First-principles data

We ran PBEsol on a (10-10) slab of trigonal In2BiTe3 (space group P-3m1, No. 164) (7.7 Å thick film) and found that its surface energy per unit area is 0.38 J m⁻².

We ran MACE-MPA-0 (machine-learned potential) on the (110) surface of CsCl-type CoSi (space group Pm-3m) (11.7 Å film) and found that its surface energy per unit area is 1.13 J m⁻².